Simulation summary

NH3 on bare alpha-Al2O3(1-102) (molecularly adsorbed at 0.82 per nm²) was studied in r²SCAN+rVV10, where its shortest bond from adsorbate N to surface Al equals 1.99 Å, its shortest hydrogen bond (N-H···O, from the adsorbate's H to the acceptor) equals 1.94 Å and its largest change in N-H bond length on adsorption equals 0.020 Å.

Within rev-vdW-DF2, adsorbed SiN on Al/Ni-terminated NiAl(110) is found to have a shortest bond from adsorbate N to surface Al of 1.93 Å, a shortest bond from adsorbate N to surface Ni of 2.01 Å, a shortest bond from adsorbate Si to surface Ni of 2.37 Å, a shortest bond from adsorbate Si to surface Al of 2.65 Å and a N-Si bond length within the adsorbate of 1.75 Å.

Within rev-vdW-DF2, CH3N adsorbed on Al-terminated Al3Ta(110) is found to have a shortest bond from adsorbate N to surface Al of 1.87 Å, a shortest bond from adsorbate N to surface Ta of 2.35 Å, a C-H bond length within the adsorbate of 1.10 Å and a C-N bond length within the adsorbate of 1.47 Å.

Within rev-vdW-DF2, N2 adsorbed on Al/Sc-terminated Al3Sc(111) is found to have a shortest bond from adsorbate N to surface Al of 1.89 Å, a shortest bond from adsorbate N to surface Sc of 2.08 Å and a N-N bond length within the adsorbate of 1.45 Å.

Within rev-vdW-DF2, N2 adsorbed on the (100) facet of RuAl with Al as the terminating layer is found to have a shortest bond from adsorbate N to surface Al of 1.95 Å, a shortest bond from adsorbate N to surface Ru of 2.23 Å and a N-N bond length within the adsorbate of 1.37 Å.